Simulation summary

formula	system	method	remark	result
aqueous AlF<sub>2</sub>(H<sub>2</sub>O)-NHAl(OH)<sub>2</sub>(H<sub>2</sub>O) + H<sub>3</sub>PO<sub>4</sub> reaction (Al–N cleavage, AlN cluster model)	3 extra explicit H2O, [etchant] = 1 M, incoming ligand coordinates to the metal first	PBE0-D3(BJ)/SMD//B3LYP-D4	this method missed its lab check; the change with temperature is unreliable; rough, as its top isn't a saddle; the metal has fewer neighbors than in many solids, so may react far more easily than its film; the metal may hold too few waters; ωB97M-V's barriers on metals are below measured ones; forms with a further bridge, which can be much lower, were left out	log10(k<sub>Eyring</sub>/s⁻¹) per bond at 80 °C with 1 mol/L etchant 5.1; log10(k<sub>Eyring</sub>/s⁻¹) per bond at 160 °C with 1 mol/L etchant 6.8
hydrolytic cleavage of the Ge–O bond in a Ge(OH)<sub>3</sub>-OSiH<sub>3</sub> cluster representing the oxide of SiGe in water	pure water, 4 explicit water molecules added, via the associative pathway	ωB97M-V/C-PCM//B3LYP-D4	this method missed its lab check; the change with temperature is unreliable	lg(k/s⁻¹) per bond from Eyring theory in pure H2O at 80 °C 1.9; lg(k/s⁻¹) per bond from Eyring theory in pure H2O at 160 °C 1.7
reaction of the HF<sub>2</sub>⁻ anion with Zr(OH)<sub>3</sub>–OZr(OH)<sub>3</sub> (model compound for ZrO<sub>2</sub>) that cleaves the Zr–O linkage in water	6 extra explicit H2O, [etchant] = 1 M, incoming ligand coordinates to the metal first	ωB97M-V/C-PCM//B3LYP-D4	this method missed its lab check; the change with temperature is unreliable; the metal has fewer neighbors than in many solids, so may react far more easily than its film; the metal may hold too few waters; ωB97M-V's barriers on metals are below measured ones; forms with a further bridge, which can be much lower, were left out	log10(k<sub>Eyring</sub>/s⁻¹) per bond at 80 °C with 1 mol/L etchant 4.7
Si-O bond breaking by H2O in the water-solvated SiH(GeH<sub>3</sub>)<sub>2</sub>-OH cluster model of SiGe	pure water, 3 explicit water molecules added, via the associative pathway	LC-ωPBE-D3(BJ)/SMD//B3LYP-D4	this method missed its lab check; the change with temperature is unreliable	lg(k/s⁻¹) per bond from Eyring theory in pure H2O at 80 °C -2.8; lg(k/s⁻¹) per bond from Eyring theory in pure H2O at 160 °C -1.4
aqueous cleavage of the Si-H bond of Si-H at a corner of a ten-atom cage cut from silicon and capped with H, as on a (111) face (a cluster model of silicon) by HF with H3O⁺	explicit solvation by 3 extra waters, 1 molar etchant in preassociated form, direct channel, not via an adduct	r²SCAN-D4/SMD//B3LYP-D4	this method missed its lab check; the change with temperature is unreliable	base-10 logarithm of the per-bond Eyring rate in s⁻¹ at 80 °C and a pre-associated etchant concentration of 1 mol L⁻¹ -7.8
reaction of In(OH)<sub>2</sub>(H<sub>2</sub>O)-OGa(OH)<sub>2</sub>(H<sub>2</sub>O) with HF<sub>2</sub>⁻ in water breaking the In-O bond (cluster model of an In, Ga, Zn or Sn oxide such as IGZO or ITO)	3 extra explicit H2O, [etchant] = 1 M, incoming ligand coordinates to the metal first	PBE0-D3(BJ)/SMD//B3LYP-D4	this method missed its lab check; the metal has fewer neighbors than in many solids, so may react far more easily than its film; the metal may hold too few waters; ωB97M-V's barriers on metals are below measured ones; forms with a further bridge, which can be much lower, were left out	log10(k<sub>Eyring</sub>/s⁻¹) per bond at 25 °C with 1 mol/L etchant 6.0
aqueous-phase scission of the zirconium–oxygen bond in Zr(OH)<sub>3</sub>-OZr(OH)<sub>3</sub> (a molecular model for ZrO<sub>2</sub>) by the F⁻ ion	3 extra explicit H2O, [etchant] = 1 M, incoming ligand coordinates to the metal first	r²SCAN-D4/SMD//B3LYP-D4	this method missed its lab check; the change with temperature is unreliable; the metal has fewer neighbors than in many solids, so may react far more easily than its film; the metal may hold too few waters; ωB97M-V's barriers on metals are below measured ones; forms with a further bridge, which can be much lower, were left out	log10(k<sub>Eyring</sub>/s⁻¹) per bond at 80 °C with 1 mol/L etchant 5.8
the aqueous cleavage of the Si-Br bond of Si(SiH3)3-Br (a cluster model of silicon after a halogen's etch) by OH⁻	3 further explicit waters, etchant at 1 mol/L, direct path with no adduct	r²SCAN-D4/SMD//B3LYP-D4	this method missed its lab check; the change with temperature is unreliable; rough, as its top isn't a saddle	log10(k<sub>Eyring</sub>/s⁻¹) per bond at 80 °C with 1 mol/L etchant 6.8
Si–N bond rupture upon H<sub>3</sub>PO<sub>4</sub> attack on the silicon nitride model compound Si(NH<sub>2</sub>)<sub>2</sub>(OH)-NHSiH<sub>3</sub> in aqueous media	6 additional explicit water molecules, 1 M etchant, associative mechanism	PBE0-D3(BJ)/SMD//B3LYP-D4	this method missed its lab check; the change with temperature is unreliable; probably overstates the barrier, as another protonated group would leave first; another path, with a much lower barrier, may be taken instead; ωB97M-V's Si-N barriers are far below those from measured etch rates	log10(k<sub>Eyring</sub>/s⁻¹) per bond at 80 °C with 1 mol/L etchant 5.8; log10(k<sub>Eyring</sub>/s⁻¹) per bond at 160 °C with 1 mol/L etchant 7.4
Si-C scission of Si(OH)<sub>3</sub>-CH<sub>2</sub>F by F⁻ in water, modelling a low-k film before or after plasma exposure	3 additional explicit water molecules, 1 M etchant, associative mechanism	r²SCAN-D4/SMD//B3LYP-D4	this method missed its lab check; the change with temperature is unreliable	log10(k<sub>Eyring</sub>/s⁻¹) per bond at 80 °C with 1 mol/L etchant -6.8
the aqueous cleavage of the Zr-O bond of Zr(OH)3-OZr(OH)3 (a cluster model of ZrO2) by acid hydrolysis with H3O⁺	2 further explicit waters, etchant at 1 mol/L, hydrolysis	PBE0-D3(BJ)/SMD//B3LYP-D4	this method missed its lab check; the change with temperature is unreliable; the metal has fewer neighbors than in many solids, so may react far more easily than its film; the metal may hold too few waters; ωB97M-V's barriers on metals are below measured ones; forms with a further bridge, which can be much lower, were left out	log10(k<sub>Eyring</sub>/s⁻¹) per bond at 80 °C with 1 mol/L etchant 7.0; log10(k<sub>Eyring</sub>/s⁻¹) per bond at 160 °C with 1 mol/L etchant 8.1
the aqueous cleavage of the Mo-O bond of MoO2(OH)-OMoO2OH (a cluster model of MoO3) by H2PO4⁻	3 further explicit waters, etchant at 1 mol/L, a path on which the metal first binds the new group	ωB97M-V/C-PCM//B3LYP-D4	this method missed its lab check; the change with temperature is unreliable; the metal has fewer neighbors than in many solids, so may react far more easily than its film; the metal may hold too few waters; ωB97M-V's barriers on metals are below measured ones; forms with a further bridge, which can be much lower, were left out	log10(k<sub>Eyring</sub>/s⁻¹) per bond at 80 °C with 1 mol/L etchant 7.6; log10(k<sub>Eyring</sub>/s⁻¹) per bond at 160 °C with 1 mol/L etchant 8.6
aqueous cleavage of the Si-Sb bond of SiF3-SbH2 (a cluster model of antimony-doped silicon) by HF	3 additional explicit water molecules, 1 M etchant, associative mechanism	LC-ωPBE-D3(BJ)/SMD//B3LYP-D4	this method missed its lab check; the change with temperature is unreliable	log10(k<sub>Eyring</sub>/s⁻¹) per bond at 80 °C with 1 mol/L etchant 3.0
oxidation of the Ge-Si bond in the SiGe cluster model Ge(GeH<sub>3</sub>)(SiH<sub>3</sub>)(OH)-SiH<sub>3</sub> by aqueous peracetic acid	stepwise oxidation mechanism, 3 additional explicit waters, etchant concentration 1 mol/L	ωB97M-V/C-PCM//B3LYP-D4	this method missed its lab check; the change with temperature is unreliable; the vibrations don't confirm a saddle; ωB97M-V's barriers for Ge and SiGe are far above those from measured etch rates	log10(k<sub>Eyring</sub>/s⁻¹) per bond at 80 °C with 1 mol/L etchant -0.9
the aqueous oxidation of the Si-H bond of SiH-H on an edge of a ten-atom cage cut from silicon and capped with H, as on a (100) face (a cluster model of silicon) by ClO⁻	3 further explicit waters, etchant at 1 mol/L, multistep oxidation	PBE0-D3(BJ)/SMD//B3LYP-D4	this method missed its lab check; the change with temperature is unreliable; only the oxidant's O transfer was searched, and its Cl transfer may be much faster	log10(k<sub>Eyring</sub>/s⁻¹) per bond at 80 °C with 1 mol/L etchant 0.3
acetic acid-aided breaking of the Si-N bond in Si(NH<sub>2</sub>)<sub>3</sub>-N(SiH<sub>3</sub>)<sub>2</sub>, a cluster representing silicon nitride, by water in aqueous solution	3 additional explicit water molecules, 1 M etchant, associative mechanism	r²SCAN-D4/SMD//B3LYP-D4	this method missed its lab check; the change with temperature is unreliable; probably overstates the barrier, as another protonated group would leave first; ωB97M-V's Si-N barriers are far below those from measured etch rates	log10(k<sub>Eyring</sub>/s⁻¹) per bond at 80 °C with 1 mol/L etchant 4.3
reaction of the OH⁻ anion with Si(SiH<sub>3</sub>)<sub>2</sub>(OH)–GeH<sub>3</sub> (model compound for SiGe) that cleaves the Si–Ge linkage in water	3 additional explicit water molecules, 1 M etchant, associative mechanism	ωB97M-V/C-PCM//B3LYP-D4	this method missed its lab check; the change with temperature is unreliable; ωB97M-V's barriers for Ge and SiGe are far above those from measured etch rates	log10(k<sub>Eyring</sub>/s⁻¹) per bond at 80 °C with 1 mol/L etchant 5.1
aqueous oxidation of the Si-H bond of SiH-H on an edge of a ten-atom cage cut from silicon and capped with H, as on a (100) face (a cluster model of silicon) by H2SO5	+3 explicit H2O, [preassociated etchant] = 1 M, one-step oxidation	r²SCAN-D4/SMD//B3LYP-D4	this method missed its lab check; the change with temperature is unreliable; B3LYP-D4 and ωB97M-V disagree, so the saddle may be misplaced	base-10 logarithm of the per-bond Eyring rate in s⁻¹ at 80 °C and a pre-associated etchant concentration of 1 mol L⁻¹ 0.1; base-10 logarithm of the per-bond Eyring rate in s⁻¹ at 130 °C and a pre-associated etchant concentration of 1 mol L⁻¹ 0.6
Ge-O bond breaking by HF(aq) plus H<sub>3</sub>O⁺(aq) in SiGe modeled as a GeH(SiH<sub>3</sub>)<sub>2</sub>-OH cluster	with 3 extra water molecules treated explicitly, 1 mol L⁻¹ preassembled etchant, via an associative pathway	LC-ωPBE-D3(BJ)/SMD//B3LYP-D4	this method missed its lab check; the change with temperature is unreliable; rough, as its top isn't a saddle	base-10 logarithm of the per-bond Eyring rate in s⁻¹ at 80 °C and a pre-associated etchant concentration of 1 mol L⁻¹ 9.4
scission of the Si-O bond of Si(OH)<sub>3</sub>-OSi(CH<sub>3</sub>)<sub>3</sub> by water with the help of H<sub>3</sub>PO<sub>4</sub> in aqueous medium, with Si(OH)<sub>3</sub>-OSi(CH<sub>3</sub>)<sub>3</sub> a cluster model of a silylated oxide or low-k film	3 additional explicit water molecules, 1 M etchant, associative mechanism	PBE0-D3(BJ)/SMD//B3LYP-D4	this method missed its lab check; the change with temperature is unreliable	log10(k<sub>Eyring</sub>/s⁻¹) per bond at 80 °C with 1 mol/L etchant -1.1; log10(k<sub>Eyring</sub>/s⁻¹) per bond at 160 °C with 1 mol/L etchant -0.6
aqueous SiH<sub>2</sub>(GeH<sub>3</sub>)-GeH<sub>3</sub> + HF reaction (Si–Ge cleavage, SiGe cluster model)	6 additional explicit water molecules, 1 M etchant, associative mechanism	LC-ωPBE-D3(BJ)/SMD//B3LYP-D4	this method missed its lab check; the change with temperature is unreliable; rough, as its top isn't a saddle; ωB97M-V's barriers for Ge and SiGe are far above those from measured etch rates	log10(k<sub>Eyring</sub>/s⁻¹) per bond at 80 °C with 1 mol/L etchant -4.9
Ge–Ge bond-breaking reaction of N(CH<sub>3</sub>)<sub>4</sub>⁺/OH⁻ with Ge(OH)<sub>3</sub>-GeH<sub>3</sub>, a cluster model for germanium, in water	with 3 extra water molecules treated explicitly, 1 mol L⁻¹ preassembled etchant, via an associative pathway	PBE0-D3(BJ)/SMD//B3LYP-D4	this method missed its lab check; the change with temperature is unreliable; ωB97M-V's barriers for Ge and SiGe are far above those from measured etch rates	base-10 logarithm of the per-bond Eyring rate in s⁻¹ at 80 °C and a pre-associated etchant concentration of 1 mol L⁻¹ 1.4
the aqueous oxidation of the Si-Si bond of SiH2-SiH2 in the ring SiH2(SiH2)4 (a cluster model of amorphous silicon) by H2O2	3 further explicit waters, etchant at 1 mol/L, multistep oxidation	LC-ωPBE-D3(BJ)/SMD//B3LYP-D4	this method missed its lab check; the change with temperature is unreliable	log10(k<sub>Eyring</sub>/s⁻¹) per bond at 80 °C with 1 mol/L etchant -11.4
the aqueous cleavage of the Si-O bond of Si(OH)2F-OSiH3 (a cluster model of SiO2) by OH⁻	4 further explicit waters, etchant at 1 mol/L, associative path	ωB97M-V/C-PCM//B3LYP-D4	this method missed its lab check; the change with temperature is unreliable	log10(k<sub>Eyring</sub>/s⁻¹) per bond at 80 °C with 1 mol/L etchant 5.1